DFT results

F at the Σ3 (112)[1-10] symmetric tilt grain boundary in fcc Al, substituting on the most open Al site, one solute atom per 0.78 nm² | DFT (r2SCAN) (remark: this method missed its lab check; the solute relaxes over 1 Å off that site) | segregation energy from a substitutional site in bulk Al (negative if bound): -0.40 eV